First-principles data

We ran transition-state theory with Eckart tunneling on CCSD(T)//ωB97X-D3(BJ) on the gas-phase reaction between HfCl4 and CH3 yielding HfCl3 and CH3Cl by abstraction (remark: not checked against measurements; strong spin-orbit coupling is left out; its basis overbinds saddles with such heavy atoms, so the barrier is probably too low) and found that its base-10 logarithm of the limiting high-pressure rate constant k_∞ in cm³ molecule⁻¹ s⁻¹ at 100 °C is -30.7, its base-10 logarithm of the limiting high-pressure rate constant k_∞ in cm³ molecule⁻¹ s⁻¹ at 200 °C is -26.7, its base-10 logarithm of the limiting high-pressure rate constant k_∞ in cm³ molecule⁻¹ s⁻¹ at 300 °C is -24.1 and its base-10 logarithm of the limiting high-pressure rate constant k_∞ in cm³ molecule⁻¹ s⁻¹ at 400 °C is -22.4. We ran transition-state theory with Eckart tunneling on PBE0-D3(BJ)//ωB97X-D3(BJ) on the gas-phase silylation WH2Cp2 + Si2H6 → WH(SiH3)Cp2 + SiH4 (remark: not checked against measurements; a lower saddle may exist) and found that its base-10 logarithm of the limiting high-pressure rate constant k_∞ in cm³ molecule⁻¹ s⁻¹ at 100 °C is -37.2, its base-10 logarithm of the limiting high-pressure rate constant k_∞ in cm³ molecule⁻¹ s⁻¹ at 200 °C is -32.3, its base-10 logarithm of the limiting high-pressure rate constant k_∞ in cm³ molecule⁻¹ s⁻¹ at 300 °C is -29.2 and its base-10 logarithm of the limiting high-pressure rate constant k_∞ in cm³ molecule⁻¹ s⁻¹ at 400 °C is -26.9. When the gas-phase abstraction Ir(EtCp)(chd) + CH3 → Ir(cyclo[C(CH2CH2)CHCHCHCH])(chd) + CH4 (chd: 1,3-cyclohexadiene) is calculated with transition-state theory with Eckart tunneling on r2SCAN-D4//ωB97X-D3(BJ) (remark: not checked against measurements), the base-10 logarithm of the limiting high-pressure rate constant k_∞ in cm³ molecule⁻¹ s⁻¹ at 100 °C is -18.8, the base-10 logarithm of the limiting high-pressure rate constant k_∞ in cm³ molecule⁻¹ s⁻¹ at 200 °C is -17.8, the base-10 logarithm of the limiting high-pressure rate constant k_∞ in cm³ molecule⁻¹ s⁻¹ at 300 °C is -17.1 and the base-10 logarithm of the limiting high-pressure rate constant k_∞ in cm³ molecule⁻¹ s⁻¹ at 400 °C is -16.5. We ran transition-state theory with Eckart tunneling on PBE0-D3(BJ)//ωB97X-D3(BJ) on the homogeneous gas reaction MoO2F2 + HCl → MoO(OH)ClF2 (addition route) (remark: not checked against measurements; part of the path wasn't followed, so the barrier may be higher; may be far slower at low pressure) and found that its base-10 logarithm of the limiting high-pressure rate constant k_∞ in cm³ molecule⁻¹ s⁻¹ at 100 °C is -19.6, its base-10 logarithm of the limiting high-pressure rate constant k_∞ in cm³ molecule⁻¹ s⁻¹ at 200 °C is -18.3, its base-10 logarithm of the limiting high-pressure rate constant k_∞ in cm³ molecule⁻¹ s⁻¹ at 300 °C is -17.4 and its base-10 logarithm of the limiting high-pressure rate constant k_∞ in cm³ molecule⁻¹ s⁻¹ at 400 °C is -16.7. When ZrCl4 + Si2H6 → Zr(SiH3)Cl3 + SiH3Cl (silylation, gas phase) is calculated with transition-state theory with Eckart tunneling on CCSD(T)//ωB97X-D3(BJ) (remark: not checked against measurements; its basis overbinds saddles with such heavy atoms, so the barrier is probably too low), the base-10 logarithm of the limiting high-pressure rate constant k_∞ in cm³ molecule⁻¹ s⁻¹ at 100 °C is -36.2, the base-10 logarithm of the limiting high-pressure rate constant k_∞ in cm³ molecule⁻¹ s⁻¹ at 200 °C is -31.5, the base-10 logarithm of the limiting high-pressure rate constant k_∞ in cm³ molecule⁻¹ s⁻¹ at 300 °C is -28.5 and the base-10 logarithm of the limiting high-pressure rate constant k_∞ in cm³ molecule⁻¹ s⁻¹ at 400 °C is -26.3. We ran transition-state theory with Eckart tunneling on PW6B95-D3(BJ)//ωB97X-D3(BJ) on the gas-phase abstraction SiH3I + H → SiH3 + HI and found that its base-10 logarithm of the limiting high-pressure rate constant k_∞ in cm³ molecule⁻¹ s⁻¹ at 100 °C is -12.0, its base-10 logarithm of the limiting high-pressure rate constant k_∞ in cm³ molecule⁻¹ s⁻¹ at 200 °C is -11.5, its base-10 logarithm of the limiting high-pressure rate constant k_∞ in cm³ molecule⁻¹ s⁻¹ at 300 °C is -11.1 and its base-10 logarithm of the limiting high-pressure rate constant k_∞ in cm³ molecule⁻¹ s⁻¹ at 400 °C is -10.9. When the gas-phase oxidative addition IrCl(CO)2 + HCl → IrHCl2(CO)2 is calculated with transition-state theory with Eckart tunneling on r2SCAN-D4//ωB97X-D3(BJ) (remark: the same calculation in ωB97M-V missed its lab check on rates; overstated, as the saddle lies below the reactants; may be far slower at low pressure), the base-10 logarithm of the limiting high-pressure rate constant k_∞ in cm³ molecule⁻¹ s⁻¹ at 100 °C is -9.5, the base-10 logarithm of the limiting high-pressure rate constant k_∞ in cm³ molecule⁻¹ s⁻¹ at 200 °C is -9.8, the base-10 logarithm of the limiting high-pressure rate constant k_∞ in cm³ molecule⁻¹ s⁻¹ at 300 °C is -10.3 and the base-10 logarithm of the limiting high-pressure rate constant k_∞ in cm³ molecule⁻¹ s⁻¹ at 400 °C is -10.7. We ran transition-state theory with Eckart tunneling on ωB97M-V//ωB97X-D3(BJ) on the homogeneous gas reaction MoO2F2 + N2H4 → MoO(NH2NH)(OH)F2 (addition route) (remark: not checked against measurements; may be far slower at low pressure) and found that its base-10 logarithm of the limiting high-pressure rate constant k_∞ in cm³ molecule⁻¹ s⁻¹ at 100 °C is -22.7, its base-10 logarithm of the limiting high-pressure rate constant k_∞ in cm³ molecule⁻¹ s⁻¹ at 200 °C is -21.2, its base-10 logarithm of the limiting high-pressure rate constant k_∞ in cm³ molecule⁻¹ s⁻¹ at 300 °C is -20.1 and its base-10 logarithm of the limiting high-pressure rate constant k_∞ in cm³ molecule⁻¹ s⁻¹ at 400 °C is -19.3. When the gas-phase abstraction WH2Cp2 + CH3 → WHCp2 + CH4 is calculated with transition-state theory with Eckart tunneling on ωB97M-V//ωB97X-D3(BJ) (remark: not checked against measurements; strong spin-orbit coupling is left out), the base-10 logarithm of the limiting high-pressure rate constant k_∞ in cm³ molecule⁻¹ s⁻¹ at 100 °C is -13.8, the base-10 logarithm of the limiting high-pressure rate constant k_∞ in cm³ molecule⁻¹ s⁻¹ at 200 °C is -13.4, the base-10 logarithm of the limiting high-pressure rate constant k_∞ in cm³ molecule⁻¹ s⁻¹ at 300 °C is -13.2 and the base-10 logarithm of the limiting high-pressure rate constant k_∞ in cm³ molecule⁻¹ s⁻¹ at 400 °C is -13.0. When the gas-phase reaction between SiF4 and CH3 yielding SiF3 and CH3F by abstraction is calculated with transition-state theory with Eckart tunneling on PW6B95-D3(BJ)//ωB97X-D3(BJ), the base-10 logarithm of the limiting high-pressure rate constant k_∞ in cm³ molecule⁻¹ s⁻¹ at 100 °C is -47.6, the base-10 logarithm of the limiting high-pressure rate constant k_∞ in cm³ molecule⁻¹ s⁻¹ at 200 °C is -40.1, the base-10 logarithm of the limiting high-pressure rate constant k_∞ in cm³ molecule⁻¹ s⁻¹ at 300 °C is -35.2 and the base-10 logarithm of the limiting high-pressure rate constant k_∞ in cm³ molecule⁻¹ s⁻¹ at 400 °C is -31.7. When the gas-phase reaction Hf(CH3O)3Cp + Si(OH)(NH2)3 → Hf(OSi(NH2)3)(CH3O)3 + CpH (second reactant: a molecular model of a silanol on nitride; surface modeled: silicon nitride) is calculated with transition-state theory with Eckart tunneling on PW6B95-D3(BJ)//ωB97X-D3(BJ) (remark: not checked against measurements; another of the model's groups binds in the highest saddle, which may lie too low), the base-10 logarithm of the limiting high-pressure rate constant k_∞ in cm³ molecule⁻¹ s⁻¹ at 100 °C is -19.2, the base-10 logarithm of the limiting high-pressure rate constant k_∞ in cm³ molecule⁻¹ s⁻¹ at 200 °C is -18.9, the base-10 logarithm of the limiting high-pressure rate constant k_∞ in cm³ molecule⁻¹ s⁻¹ at 300 °C is -18.6 and the base-10 logarithm of the limiting high-pressure rate constant k_∞ in cm³ molecule⁻¹ s⁻¹ at 400 °C is -18.3. When the gas-phase abstraction Zn(C2H5)2 + OH → Zn(CH3CH)(C2H5) + H2O is calculated with transition-state theory with Eckart tunneling on PBE0-D3(BJ)//ωB97X-D3(BJ) (remark: in ωB97M-V at 300 °C it's limited by collisions, so only an upper bound; overstated, as the saddle lies below the reactants), the base-10 logarithm of the limiting high-pressure rate constant k_∞ in cm³ molecule⁻¹ s⁻¹ at 100 °C is -9.2, the base-10 logarithm of the limiting high-pressure rate constant k_∞ in cm³ molecule⁻¹ s⁻¹ at 200 °C is -9.2, the base-10 logarithm of the limiting high-pressure rate constant k_∞ in cm³ molecule⁻¹ s⁻¹ at 300 °C is -9.2 and the base-10 logarithm of the limiting high-pressure rate constant k_∞ in cm³ molecule⁻¹ s⁻¹ at 400 °C is -9.2. When the gas-phase abstraction IrCl3 + CH3 → IrCl2 + CH3Cl is calculated with transition-state theory with Eckart tunneling on CCSD(T)//ωB97X-D3(BJ) (remark: not checked against measurements; overstated, as the saddle lies below the reactants; strong spin-orbit coupling is left out; its basis overbinds saddles with such heavy atoms, so the barrier is probably too low), the base-10 logarithm of the limiting high-pressure rate constant k_∞ in cm³ molecule⁻¹ s⁻¹ at 100 °C is -15.2, the base-10 logarithm of the limiting high-pressure rate constant k_∞ in cm³ molecule⁻¹ s⁻¹ at 200 °C is -14.9, the base-10 logarithm of the limiting high-pressure rate constant k_∞ in cm³ molecule⁻¹ s⁻¹ at 300 °C is -14.6 and the base-10 logarithm of the limiting high-pressure rate constant k_∞ in cm³ molecule⁻¹ s⁻¹ at 400 °C is -14.5. We ran transition-state theory with Eckart tunneling on ωB97M-V//ωB97X-D3(BJ) on the insertion reaction SiH2I2 + SiCl2 → SiHCl2SiHI2 in the gas phase (remark: this method missed its lab check on rates; may be far slower at low pressure) and found that its base-10 logarithm of the limiting high-pressure rate constant k_∞ in cm³ molecule⁻¹ s⁻¹ at 100 °C is -25.7, its base-10 logarithm of the limiting high-pressure rate constant k_∞ in cm³ molecule⁻¹ s⁻¹ at 200 °C is -23.5, its base-10 logarithm of the limiting high-pressure rate constant k_∞ in cm³ molecule⁻¹ s⁻¹ at 300 °C is -22.0 and its base-10 logarithm of the limiting high-pressure rate constant k_∞ in cm³ molecule⁻¹ s⁻¹ at 400 °C is -21.0. When the gas-phase reaction Si(CH3)2(N(CH3)2)2 + cyclo[CH2SiH2CH2SiH2] → Si(CH3)2(N(CH3)2)(CH2SiH2CH2SiH2N(CH3)2) (second reactant: a molecular model of a carbosilane ring of two Si; surface modeled: a low-k organosilicate) is calculated with transition-state theory with Eckart tunneling on r2SCAN-D4//ωB97X-D3(BJ) (remark: not checked against measurements), the base-10 logarithm of the limiting high-pressure rate constant k_∞ in cm³ molecule⁻¹ s⁻¹ at 100 °C is -39.4, the base-10 logarithm of the limiting high-pressure rate constant k_∞ in cm³ molecule⁻¹ s⁻¹ at 200 °C is -34.7, the base-10 logarithm of the limiting high-pressure rate constant k_∞ in cm³ molecule⁻¹ s⁻¹ at 300 °C is -31.6 and the base-10 logarithm of the limiting high-pressure rate constant k_∞ in cm³ molecule⁻¹ s⁻¹ at 400 °C is -29.4. We ran transition-state theory with Eckart tunneling on PBE0-D3(BJ)//ωB97X-D3(BJ) on the gas-phase ligand exchange Ir(acac)(cod) + BH3 → IrH(cod) + BH2OC(CH3)(CHC(CH3)(O)) (acac: acetylacetonate, cod: 1,5-cyclooctadiene) (remark: not checked against measurements; overstated, as the saddle lies below the reactants; the pair may be trapped as a complex) and found that its base-10 logarithm of the limiting high-pressure rate constant k_∞ in cm³ molecule⁻¹ s⁻¹ at 100 °C is -9.3, its base-10 logarithm of the limiting high-pressure rate constant k_∞ in cm³ molecule⁻¹ s⁻¹ at 200 °C is -9.2, its base-10 logarithm of the limiting high-pressure rate constant k_∞ in cm³ molecule⁻¹ s⁻¹ at 300 °C is -9.3 and its base-10 logarithm of the limiting high-pressure rate constant k_∞ in cm³ molecule⁻¹ s⁻¹ at 400 °C is -9.6. When the gas-phase reaction CH3CH2OH + cyclo[OSiH2OSiH2OSiH2] → CH3CH2OSiH2OSiH2OSiH2OH (second reactant: a molecular model of a siloxane ring of three Si; surface modeled: silica) is calculated with transition-state theory with Eckart tunneling on r2SCAN-D4//ωB97X-D3(BJ) (remark: not checked against measurements), the base-10 logarithm of the limiting high-pressure rate constant k_∞ in cm³ molecule⁻¹ s⁻¹ at 100 °C is -24.9, the base-10 logarithm of the limiting high-pressure rate constant k_∞ in cm³ molecule⁻¹ s⁻¹ at 200 °C is -22.7, the base-10 logarithm of the limiting high-pressure rate constant k_∞ in cm³ molecule⁻¹ s⁻¹ at 300 °C is -21.3 and the base-10 logarithm of the limiting high-pressure rate constant k_∞ in cm³ molecule⁻¹ s⁻¹ at 400 °C is -20.2. When the gas-phase ligand exchange Nb(CH3)3Cl2 + Si2H6 → NbH(CH3)2Cl2 + CH3SiH2SiH3 is calculated with transition-state theory with Eckart tunneling on r2SCAN-D4//ωB97X-D3(BJ) (remark: not checked against measurements), the base-10 logarithm of the limiting high-pressure rate constant k_∞ in cm³ molecule⁻¹ s⁻¹ at 100 °C is -31.5, the base-10 logarithm of the limiting high-pressure rate constant k_∞ in cm³ molecule⁻¹ s⁻¹ at 200 °C is -28.1, the base-10 logarithm of the limiting high-pressure rate constant k_∞ in cm³ molecule⁻¹ s⁻¹ at 300 °C is -25.9 and the base-10 logarithm of the limiting high-pressure rate constant k_∞ in cm³ molecule⁻¹ s⁻¹ at 400 °C is -24.3. We ran transition-state theory with Eckart tunneling on r2SCAN-D4//ωB97X-D3(BJ) on the gas-phase abstraction Rh(C2H4)2(acac) + OH → Rh(CH3C(O)CHC(CH2)O)(C2H4)2 + H2O (acac: acetylacetonate) (remark: not checked against measurements) and found that its base-10 logarithm of the limiting high-pressure rate constant k_∞ in cm³ molecule⁻¹ s⁻¹ at 100 °C is -9.5, its base-10 logarithm of the limiting high-pressure rate constant k_∞ in cm³ molecule⁻¹ s⁻¹ at 200 °C is -10.0, its base-10 logarithm of the limiting high-pressure rate constant k_∞ in cm³ molecule⁻¹ s⁻¹ at 300 °C is -10.3 and its base-10 logarithm of the limiting high-pressure rate constant k_∞ in cm³ molecule⁻¹ s⁻¹ at 400 °C is -10.6. We ran transition-state theory with Eckart tunneling on PBE0-D3(BJ)//ωB97X-D3(BJ) on the gas-phase silylation Ti(N(CH3)2)4 + Si2H6 → Ti(N(CH3)2)3(SiH3) + SiH3N(CH3)2 (remark: not checked against measurements; part of the path wasn't followed, so the barrier may be higher) and found that its base-10 logarithm of the limiting high-pressure rate constant k_∞ in cm³ molecule⁻¹ s⁻¹ at 100 °C is -28.5, its base-10 logarithm of the limiting high-pressure rate constant k_∞ in cm³ molecule⁻¹ s⁻¹ at 200 °C is -26.0, its base-10 logarithm of the limiting high-pressure rate constant k_∞ in cm³ molecule⁻¹ s⁻¹ at 300 °C is -24.3 and its base-10 logarithm of the limiting high-pressure rate constant k_∞ in cm³ molecule⁻¹ s⁻¹ at 400 °C is -23.0. We ran transition-state theory with Eckart tunneling on PBE0-D3(BJ)//ωB97X-D3(BJ) on the homogeneous gas reaction VOCl3 + H2 → VH(OH)Cl3 (addition route) (remark: not checked against measurements; may be far slower at low pressure) and found that its base-10 logarithm of the limiting high-pressure rate constant k_∞ in cm³ molecule⁻¹ s⁻¹ at 100 °C is -36.8, its base-10 logarithm of the limiting high-pressure rate constant k_∞ in cm³ molecule⁻¹ s⁻¹ at 200 °C is -31.7, its base-10 logarithm of the limiting high-pressure rate constant k_∞ in cm³ molecule⁻¹ s⁻¹ at 300 °C is -28.4 and its base-10 logarithm of the limiting high-pressure rate constant k_∞ in cm³ molecule⁻¹ s⁻¹ at 400 °C is -25.9. We ran transition-state theory with Eckart tunneling on PBE0-D3(BJ)//ωB97X-D3(BJ) on the gas-phase ligand exchange Mo(CH2CHCH2)Cp(CO)2 + Al(CH3)3 → Mo(CH2CHCH2)(CH3)(CO)2 + Al(CH3)2Cp (remark: not checked against measurements) and found that its base-10 logarithm of the limiting high-pressure rate constant k_∞ in cm³ molecule⁻¹ s⁻¹ at 100 °C is -37.0, its base-10 logarithm of the limiting high-pressure rate constant k_∞ in cm³ molecule⁻¹ s⁻¹ at 200 °C is -32.3, its base-10 logarithm of the limiting high-pressure rate constant k_∞ in cm³ molecule⁻¹ s⁻¹ at 300 °C is -29.3 and its base-10 logarithm of the limiting high-pressure rate constant k_∞ in cm³ molecule⁻¹ s⁻¹ at 400 °C is -27.2. When the gas-phase protolysis MoF5 + HCl → MoClF4 + HF is calculated with transition-state theory with Eckart tunneling on CCSD(T)//ωB97X-D3(BJ) (remark: the same calculation in ωB97M-V missed its lab check on rates; its basis overbinds saddles with such heavy atoms, so the barrier is probably too low), the base-10 logarithm of the limiting high-pressure rate constant k_∞ in cm³ molecule⁻¹ s⁻¹ at 100 °C is -14.3, the base-10 logarithm of the limiting high-pressure rate constant k_∞ in cm³ molecule⁻¹ s⁻¹ at 200 °C is -14.1, the base-10 logarithm of the limiting high-pressure rate constant k_∞ in cm³ molecule⁻¹ s⁻¹ at 300 °C is -14.0 and the base-10 logarithm of the limiting high-pressure rate constant k_∞ in cm³ molecule⁻¹ s⁻¹ at 400 °C is -13.8. When the gas-phase conversion of ZrCl4 to ZrCl3I via protonolysis by HI with release of HCl is calculated with transition-state theory with Eckart tunneling on r2SCAN-D4//ωB97X-D3(BJ) (remark: the same calculation in ωB97M-V missed its lab check on rates), the base-10 logarithm of the limiting high-pressure rate constant k_∞ in cm³ molecule⁻¹ s⁻¹ at 100 °C is -16.1, the base-10 logarithm of the limiting high-pressure rate constant k_∞ in cm³ molecule⁻¹ s⁻¹ at 200 °C is -15.3, the base-10 logarithm of the limiting high-pressure rate constant k_∞ in cm³ molecule⁻¹ s⁻¹ at 300 °C is -14.8 and the base-10 logarithm of the limiting high-pressure rate constant k_∞ in cm³ molecule⁻¹ s⁻¹ at 400 °C is -14.4. We ran transition-state theory with Eckart tunneling on CCSD(T)//ωB97X-D3(BJ) on the homogeneous gas reaction RuO4 + H2O → RuO3(OH)2 (addition route) (remark: not checked against measurements; may be far slower at low pressure; its basis overbinds saddles with such heavy atoms, so the barrier is probably too low) and found that its base-10 logarithm of the limiting high-pressure rate constant k_∞ in cm³ molecule⁻¹ s⁻¹ at 100 °C is -30.6, its base-10 logarithm of the limiting high-pressure rate constant k_∞ in cm³ molecule⁻¹ s⁻¹ at 200 °C is -26.9, its base-10 logarithm of the limiting high-pressure rate constant k_∞ in cm³ molecule⁻¹ s⁻¹ at 300 °C is -24.3 and its base-10 logarithm of the limiting high-pressure rate constant k_∞ in cm³ molecule⁻¹ s⁻¹ at 400 °C is -22.6. When the gas-phase oxidative addition (OA) step [Ir(acac)(CO)] + CH3OH → [IrH(CH3O)(acac)(CO)] (acac: acetylacetonate) is calculated with transition-state theory with Eckart tunneling on r2SCAN-D4//ωB97X-D3(BJ) (remark: the same calculation in ωB97M-V missed its lab check on rates; overstated, as the saddle lies below the reactants; may be far slower at low pressure), the base-10 logarithm of the limiting high-pressure rate constant k_∞ in cm³ molecule⁻¹ s⁻¹ at 100 °C is -9.4, the base-10 logarithm of the limiting high-pressure rate constant k_∞ in cm³ molecule⁻¹ s⁻¹ at 200 °C is -9.3, the base-10 logarithm of the limiting high-pressure rate constant k_∞ in cm³ molecule⁻¹ s⁻¹ at 300 °C is -9.3 and the base-10 logarithm of the limiting high-pressure rate constant k_∞ in cm³ molecule⁻¹ s⁻¹ at 400 °C is -9.5. We ran transition-state theory with Eckart tunneling on ωB97M-V//ωB97X-D3(BJ) (ωB97X-V for some structures) on the gas-phase reaction MoOCl4 + Si(NH2)(OSiH3)3 → Mo(OSi(OSiH3)3)(NH2)Cl4 (second reactant: a molecular model of an amino group on oxide; surface modeled: silicon oxynitride) (remark: not checked against measurements) and found that its base-10 logarithm of the limiting high-pressure rate constant k_∞ in cm³ molecule⁻¹ s⁻¹ at 100 °C is -29.5, its base-10 logarithm of the limiting high-pressure rate constant k_∞ in cm³ molecule⁻¹ s⁻¹ at 200 °C is -27.0, its base-10 logarithm of the limiting high-pressure rate constant k_∞ in cm³ molecule⁻¹ s⁻¹ at 300 °C is -25.3 and its base-10 logarithm of the limiting high-pressure rate constant k_∞ in cm³ molecule⁻¹ s⁻¹ at 400 °C is -24.1. When the vapor-phase oxidative addition (OA) step Pt(CH3)2(CO) + Si2H6 → Pt(SiH3)2(CH3)2(CO) is calculated with transition-state theory with Eckart tunneling on PBE0-D3(BJ)//ωB97X-D3(BJ) (remark: the same calculation in ωB97M-V missed its lab check on rates; overstated, as the saddle lies below the reactants; may be far slower at low pressure), the base-10 logarithm of the limiting high-pressure rate constant k_∞ in cm³ molecule⁻¹ s⁻¹ at 100 °C is -9.5, the base-10 logarithm of the limiting high-pressure rate constant k_∞ in cm³ molecule⁻¹ s⁻¹ at 200 °C is -9.6, the base-10 logarithm of the limiting high-pressure rate constant k_∞ in cm³ molecule⁻¹ s⁻¹ at 300 °C is -10.2 and the base-10 logarithm of the limiting high-pressure rate constant k_∞ in cm³ molecule⁻¹ s⁻¹ at 400 °C is -10.8. We ran transition-state theory with Eckart tunneling on ωB97M-V//ωB97X-D3(BJ) on the gas-phase abstraction Si(CH3)3(N(CH3)2) + CH3 → Si(CH3)3(N(CH2)(CH3)) + CH4 and found that its base-10 logarithm of the limiting high-pressure rate constant k_∞ in cm³ molecule⁻¹ s⁻¹ at 100 °C is -17.2, its base-10 logarithm of the limiting high-pressure rate constant k_∞ in cm³ molecule⁻¹ s⁻¹ at 200 °C is -16.4, its base-10 logarithm of the limiting high-pressure rate constant k_∞ in cm³ molecule⁻¹ s⁻¹ at 300 °C is -15.7 and its base-10 logarithm of the limiting high-pressure rate constant k_∞ in cm³ molecule⁻¹ s⁻¹ at 400 °C is -15.3. When the gas-phase reaction HfCpCl3 + SiH(OSiH3)3 → HfHCl3 + Si(OSiH3)3(cyclo[CHCHCHCHCH]) (second reactant: a molecular model of a hydride; surface modeled: silica) is calculated with transition-state theory with Eckart tunneling on PBE0-D3(BJ)//ωB97X-D3(BJ) (remark: not checked against measurements; another of the model's groups binds in the highest saddle, which may lie too low), the base-10 logarithm of the limiting high-pressure rate constant k_∞ in cm³ molecule⁻¹ s⁻¹ at 100 °C is -35.3, the base-10 logarithm of the limiting high-pressure rate constant k_∞ in cm³ molecule⁻¹ s⁻¹ at 200 °C is -31.4, the base-10 logarithm of the limiting high-pressure rate constant k_∞ in cm³ molecule⁻¹ s⁻¹ at 300 °C is -28.8 and the base-10 logarithm of the limiting high-pressure rate constant k_∞ in cm³ molecule⁻¹ s⁻¹ at 400 °C is -27.0. When the gas-phase reaction MoF6 + cyclo[NHSiH2NHSiH2] → Mo(NHSiH2NHSiH2F)F5 (second reactant: a molecular model of a silazane ring of two Si; surface modeled: silicon nitride) is calculated with transition-state theory with Eckart tunneling on ωB97M-V//ωB97X-D3(BJ) (remark: not checked against measurements; a structure keeps a stray imaginary mode; overstated, as the saddle lies below the reactants), the base-10 logarithm of the limiting high-pressure rate constant k_∞ in cm³ molecule⁻¹ s⁻¹ at 100 °C is -13.1, the base-10 logarithm of the limiting high-pressure rate constant k_∞ in cm³ molecule⁻¹ s⁻¹ at 200 °C is -13.6, the base-10 logarithm of the limiting high-pressure rate constant k_∞ in cm³ molecule⁻¹ s⁻¹ at 300 °C is -13.9 and the base-10 logarithm of the limiting high-pressure rate constant k_∞ in cm³ molecule⁻¹ s⁻¹ at 400 °C is -14.0. We ran transition-state theory with Eckart tunneling on CCSD(T)//ωB97X-D3(BJ) on the homogeneous gas reaction MoO2Br2 + NH3 → Mo(NH2O)(OH)Br2 (addition route) (remark: not checked against measurements; part of the path wasn't followed, so the barrier may be higher; needs a change of spin, so may be far slower; may be far slower at low pressure; its basis overbinds saddles with such heavy atoms, so the barrier is probably too low) and found that its log10 of the triplet-channel high-pressure limiting rate coefficient in cm³ molecule⁻¹ s⁻¹ at 100 °C is -58.7, its log10 of the triplet-channel high-pressure limiting rate coefficient in cm³ molecule⁻¹ s⁻¹ at 200 °C is -49.1, its log10 of the triplet-channel high-pressure limiting rate coefficient in cm³ molecule⁻¹ s⁻¹ at 300 °C is -42.9 and its log10 of the triplet-channel high-pressure limiting rate coefficient in cm³ molecule⁻¹ s⁻¹ at 400 °C is -38.5.